Calculated properties

compound & symmetry & case & theory & ionisation energy [eV] \\
\hline
Al2PSb & P3m1 & (11-20) surface, 18.4 Å film & r2SCAN & 4.84 \\